Simulation summary

bare Al(111), surface Al atom (bonded to 9 Al, and to W of the adsorbate; 0.1 Å below the adsorbate-free surface's top heavy atom) beside the adsorbed product of the step WF5* → WF4* + F* (earlier: WF6 dissociates at its bond to F), coverage 0.91 per nm² by r2SCAN+rVV10 (remark: not fully relaxed in its magnetic state; may be in another magnetic state; the product may have lower forms) => shortest Al–Al bond length 2.76 Å, maximum Al–Al bond length 2.92 Å, Al–W(ads) bond length 2.47 Å